Computed values

formula & symmetry & case & functional & remark & γ_surf [J/m^2] \\
\hline
TaNbP2 & Cm & (010) surface, 5.0 Å film & PET-OMat-S (machine-learned potential) & - & 2.60 \\
HInO2 & Pmn2_1 & (100)-oriented surface, d_slab = 6.7 Å & DFT-PBE & - & 1.01 \\
Cu3Sn & P6_3/mmc & (0001)-oriented surface, d_slab = 6.4 Å & vdW-DF-cx & doubtful: it includes the strain energy of another functional's geometry & 1.30 \\
wurtzite ZnS & P63mc & (11-20) surface, 9.5 Å film & PET-MAD-S 1.6+D3(BJ) (machine-learned potential) & - & 0.66 \\
Mg4ZnS5 & C2/m & (100)-oriented surface, d_slab = 10.6 Å & DFT-PBE & - & 1.06 \\
Ca3Ag3P2As & P-62m & (10-10)-oriented surface, d_slab = 18.1 Å & PBEsol+D3(BJ) & doubtful: it includes the strain energy of another functional's geometry & 1.57 \\
fluorite-type nickel disilicide & - & (111)-oriented surface, d_slab = 6.3 Å & DFT (r2SCAN) & doubtful: it includes the strain energy of another functional's geometry & 1.17 \\
alpha-gallium oxide & R-3c & (10-11)-oriented surface, d_slab = 6.3 Å & MACE-MPA-0+D3(BJ) (machine-learned potential) & - & 0.99 \\
vacancy-ordered double perovskite cesium hexabromoplatinate & - & (110)-oriented surface, d_slab = 7.8 Å & DFT-PBE & - & 0.08 \\
CsCl-type ruthenium monosilicide & Pm-3m & (110)-oriented surface, d_slab = 12.3 Å & DFT-PBE & doubtful: it includes the strain energy of another functional's geometry & 1.48 \\
ZrHfO4 & I-4m2 & (100)-oriented surface, d_slab = 8.1 Å & DFT-PBE & - & 0.90 \\
wurtzite boron nitride & - & (11-20)-oriented surface, d_slab = 12.7 Å & revPBE & doubtful: it includes the strain energy of another functional's geometry & 2.00 \\
NiPt & R-3m & (11-20)-oriented surface, d_slab = 8.1 Å & MACE-MPA-0 (machine-learned potential) & - & 2.04 \\
YScInN3 & Imm2 & (010)-oriented surface, d_slab = 7.0 Å & optB88-vdW & doubtful: it includes the strain energy of another functional's geometry & 1.17 \\
PtNi4Al5 & P4/mmm & (110)-oriented surface, d_slab = 6.1 Å & DFT-PBE & doubtful: it includes the strain energy of another functional's geometry & 1.57 \\
hexagonal tungsten mononitride & P-6m2 & (11-20)-oriented surface, d_slab = 4.3 Å & DFT-PBEsol & - & 2.26 \\